Q: What does PBEsol give for molybdenum at the coincidence-lattice interface of iridium (111) with the tantalum-terminated (0001) face of WC-type TaN (one solute atom per 1.02 nm², matched at 16:13 surface cells, rotated by 13.9°, TaN strained by 2.7% and 2.7%) (remark: not checked against measurements; an idealized interface, with no sites tried inside the TaN)?
A: The solute segregation energy to the lowest-energy site from a substitutional site in bulk Ir (negative if bound) is 0.13 eV.

Task: estimate the r²SCAN result for manganese at the Σ5 (210)[001] symmetric tilt grain boundary in fcc iridium (substituting for Ir 2.8 Å from the boundary plane, one solute atom per 0.83 nm²) (remark: this method missed its lab check).
Answer: segregation energy relative to a substitutional site in bulk Ir (negative = favorable segregation) -0.09 eV

Task: estimate the r²SCAN result for Si at the coincidence interface between Ir(111) and bcc Ta(110) (substituting on the most open Ir site, one solute atom per 0.77 nm², matched at 6:5 surface cells, rotated by 19.5°, Ta strained by 0.8% and -1.3%) (remark: not checked against measurements; an idealized interface, with no sites tried inside the Ta).
Answer: segregation energy relative to a substitutional site in bulk Ir (negative = favorable segregation) 0.06 eV